First-principles data

Ge:Ga (N_Ga = 10^20.4 cm⁻³, T$_{growth}$ = 900 °C) by HSE (25% exact exchange in Si, 33% in Ge) -> acceptor level 0.00983 eV